Calculated properties

commensurately strained Al0.25Ga0.75N on (0001) GaN, interstitial H (charge -1; 0.3 Å into the Al0.25Ga0.75N from the interface at the N face (000-1) of GaN; nearest its centre are H at 0.0 Å, Al at 1.8 Å and Ga at 1.8 Å) in a stack; PBEsol on HSE06 geometries (remark: atoms' shifts narrowly missed their lab check; one small model of the interface; the alloy is an ordered stand-in); initial-state Ga 2p binding-energy shift caused by the defect (one atom 2.7 Å from the defect's centre) -0.33 eV; initial-state Ga 2p binding-energy shift caused by the defect (mean over 2 atoms 3.7 Å from the defect's centre) -0.45 eV; initial-state Ga 2p binding-energy shift caused by the defect (one atom 3.8 Å from the defect's centre) -0.46 eV; initial-state Al 2p binding-energy shift caused by the defect (one atom 3.8 Å from the defect's centre) -0.43 eV
Al2O3 on Al0.25Ga0.75N(0001), O vacancy (charge +2; 1.1 Å into the amorphous Al2O3 from the interface at the N face (000-1) of Al0.25Ga0.75N; nearest its centre are Al at 2.1 Å, Al at 2.5 Å and O at 2.5 Å) in a stack; PBEsol on HSE06 geometries (remark: atoms' shifts narrowly missed their lab check; one small model of the interface; the glass has partly ordered; includes a wider rearrangement of the stack); initial-state Ga 2p binding-energy shift caused by the defect (mean over 2 atoms 3.2 Å from the defect's centre) 0.59 eV; initial-state O 1s binding-energy shift caused by the defect (one atom 3.4 Å from the defect's centre) 0.03 eV; initial-state Al 2p binding-energy shift caused by the defect (one atom 3.4 Å from the defect's centre) 1.08 eV
amorphous SiO2 on amorphous InGaZnO4 (model 2), N on O's site with added H (charge +4; spin moment 2 μB; 2.6 Å into the amorphous InGaZnO4 from the interface; nearest its centre are O at 1.5 Å, H at 1.6 Å and N at 1.6 Å) in a stack; PBEsol on HSE06 geometries (remark: atoms' shifts narrowly missed their lab check; one small model of the interface; includes a wider rearrangement of the stack); initial-state Ga 2p binding-energy shift caused by the defect (one atom 3.1 Å from the defect's centre) 0.87 eV; initial-state Zn 2p binding-energy shift caused by the defect (one atom 3.5 Å from the defect's centre) 1.16 eV; initial-state O 1s binding-energy shift caused by the defect (one atom 3.5 Å from the defect's centre) 0.50 eV; initial-state Zn 2p binding-energy shift caused by the defect (one atom 3.6 Å from the defect's centre) 0.26 eV; initial-state Ga 2p binding-energy shift caused by the defect (one atom 3.7 Å from the defect's centre, the lower in value of 2 sorts there) 0.28 eV; initial-state Ga 2p binding-energy shift caused by the defect (one atom 3.7 Å from the defect's centre, the higher in value of 2 sorts there) 0.84 eV
SiO2/GaN (polar faces), interstitial H (charge -1; 2.0 Å into the GaN from the interface at the N face (000-1) of GaN; nearest its centre are H at 0.0 Å, Ga at 1.7 Å and Ga at 1.8 Å) in a stack; PBEsol on HSE06 geometries (remark: atoms' shifts narrowly missed their lab check; one small model of the interface); initial-state Ga 2p binding-energy shift caused by the defect (one atom 3.6 Å from the defect's centre) -0.46 eV; initial-state O 1s binding-energy shift caused by the defect (one atom 3.7 Å from the defect's centre) -0.61 eV; initial-state Ga 2p binding-energy shift caused by the defect (one atom 3.7 Å from the defect's centre) -0.45 eV